{"compound": "excess carbon atom in a-Ti₃₅Al₁₅N₅₀", "system": "in one cell, at the highest saddle of the easiest endless path, with nearby atoms N 1.90, Ti 1.94, Ti 2.15, Ti 2.19 Å away, without zero-point energy", "method": "r2SCAN", "remark": "not checked against measurements; the glass itself settled at a site, which makes this unsure; for H in metallic glasses such barriers are mostly above the measured ones; a learned potential made the glass", "diffusion activation energy [eV]": 3.32}
{"compound": "an extra C atom in amorphous Ti35Si22N43", "system": "in one cell, at the highest saddle of the easiest endless path, with nearby atoms Si 1.77, Ti 1.94, Ti 1.98 Å away, without zero-point energy", "method": "r2SCAN", "remark": "not checked against measurements; a most stable site has a host atom moved to another place, and a lower one may have been missed; for H in metallic glasses such barriers are mostly above the measured ones; a learned potential made the glass", "diffusion activation energy [eV]": 3.13}
{"compound": "excess carbon atom in a-W₄N", "system": "mean over cells, without zero-point energy", "method": "RPBE on rescaled r2SCAN geometries", "remark": "not checked against measurements; the glass itself settled at a site, which makes this unsure; a cell of the glass isn't fully settled; the settled glass's own saddles weren't calculated, which makes the barrier unsure; a most stable site has a host atom moved to another place, and a lower one may have been missed; for H in metallic glasses such barriers are mostly above the measured ones; a learned potential made the glass", "diffusion activation energy [eV]": 2.26}